Formula; Symmetry; Theory; Spin moment at the Ag site [μ_B]
Cs2AgF4; Cmce; rVV10; 0.43